Computed values

1. In-doped wurtzite Zn0.67Mg0.33O with In on 4.17% of cation sites and charge-compensating vacancies on 2.08% of cation sites, cell and ions relaxed to zero stress, one Zn29Mg16In2O48 SQS cell, single ferroelectric domain: DFT-PBEsol (remark: not checked against measurements; functionals disagree widely) piezoelectric constant e33 1.81 C/m²
2. Cd-doped wurtzite ZnO with Cd on 8.33% of cation sites, (0001) film, biaxial strain ε = 0%, one Zn44Cd4O48 quasirandom cell, no domain walls: DFT-PBEsol (remark: not checked against measurements; the gap is narrow, which makes responses unsure) piezoelectric constant e33 1.28 C/m², piezoelectric constant e31 -0.65 C/m², piezoelectric constant e15 -0.50 C/m², piezoelectric constant e31,f of a clamped film -1.33 C/m²
3. polar orthorhombic (Pca21) Hf0.25Zr0.75O2 with Ba on 3.12% of the cation sites and compensating vacancies on 1.56% of the O sites, stress-free, one quasi-random Zr24Hf7BaO63 cell, single domain, axis 1 the long one and 3 along the polarization as counted from fluorite: DFT-r2SCAN (remark: not checked against measurements) piezoelectric constant e33 -1.40 C/m², piezoelectric constant e31 -1.91 C/m², piezoelectric constant e32 -1.93 C/m², piezoelectric constant e15 -0.33 C/m², piezoelectric constant e24 0.61 C/m²
4. Cr-doped wurtzite GaN with Cr on 4.17% of cation sites, cell and ions relaxed to zero stress, one Ga46Cr2N48 SQS cell, single ferroelectric domain: r²SCAN+rVV10 (remark: not checked against measurements; the gap is narrow, which makes responses unsure) piezoelectric constant e33 0.87 C/m², piezoelectric constant e31 -0.43 C/m², piezoelectric constant e15 -0.25 C/m², piezoelectric constant e31,f of a clamped film -0.66 C/m²